Simulation summary

## TaNbSi2N6 [Pm, No. 6]
DFT-r2SCAN results
calculated bandgap energy: 1.67 eV